- CaSc₂FeS₆ [R3̄, no. 148]: AM05+U+SOC magnetic moment 0.45 μB/atom
- MnFeCo₂₀Pt₂ [Amm2, no. 38]: HSE06 magnetic moment 1.85 μB/atom
- TiCo7 [Fm-3m], -2.25% biaxial strain in the (001) plane: r2SCAN (remark: doubtful) magnetic moment 1.29 μB/atom
- CrPt₂Cd [P4/mmm, no. 123]: LDA magnetic moment 0.00 μB/atom
- UCoP₂ [P4/nmm, no. 129], uniaxial [001] strain of +3%: MGGAC (remark: doubtful) magnetic moment 0.17 μB/atom
- CrTiNbN₃ [P3m1, no. 156]: PBEsol magnetic moment 0.38 μB/atom
- Co₃Pd₄Ni [Pmm2, no. 25], uniaxial [010] strain of +1%: LDA magnetic moment 0.95 μB/atom
- LaMnGe [P4/nmm], +1% uniaxial strain along [001]: r2SCAN+SOC magnetic moment 1.03 μB/atom
- MnRhCoSi [F4̄3m, no. 216], under biaxial strain of -3% in the (001) plane, other dimensions fixed: PBEsol magnetic moment 1.24 μB/atom
- CoBi₂O₆ [P3̄1m, no. 162]: HSE06 magnetic moment 0.33 μB/atom
- MnIr₂Sn₄ [R3̄m, no. 166]: LDA (remark: not the ground state) magnetic moment 0.43 μB/atom
- Ta₂MoPd₉ [P4/mmm, no. 123], (001) in-plane biaxial strain of +2.4%: r2SCAN magnetic moment 0.34 μB/atom